Computed values

Crystal & Symmetry & Functional & Remark & Transverse speed of sound in a polycrystal [km/s] & Elastic Debye temperature [K] \\
\hline
Hf$_4$Ag$_3$PdCu$_4$ & I4mm & MACE-MPA-0 (machine-learned potential) & - & 1.926 & 251.7 \\
NbV2W9 & Immm & PET-OMAD-S (machine-learned potential) & - & 2.451 & 329.0 \\
monoclinic ordered Rb$_2$Se$_{0.25}$S$_{0.25}$Te$_{0.5}$ & P2/m & MACE-MPA-0+D3(BJ) (machine-learned potential) & - & 1.378 & 128.9 \\
Al2In3NAs3Sb & Cm & PET-OMAD-S (machine-learned potential) & - & 2.265 & 262.3 \\
HfZr3Co4Zn2 & C2 & PET-OMat-S (machine-learned potential) & - & 2.088 & 279.6 \\
Mn$_2$Ni$_{10}$AlGa$_3$ & Amm2 & MACE-MPA-0 (machine-learned potential) & - & 2.630 & 385.1 \\
TiNb$_2$Mo$_2$Co & I4/mmm & PBEsol & - & 2.771 & 374.8 \\
TiNbNi$_2$ & Imma & PET-OMat-S (machine-learned potential) & - & 2.787 & 385.4 \\
Cu4Pd2Co8NiPt & I4/mmm & EAM (force field) & doubtful: it relaxed to a cell whose proportions differ from the given one's by over 8% & 2.321 & 340.0 \\
ZrCrGe & P$\bar{6}$2m & PBEsol & - & 3.455 & 452.9 \\
BeZn$_3$Se$_2$S$_2$ & Cmm2 & r2SCAN & - & 2.904 & 356.9 \\
La$_3$YCu$_4$S$_4$Te$_4$ & P1 & PET-MAD-S 1.6+D3(BJ) (machine-learned potential) & - & 2.240 & 262.8 \\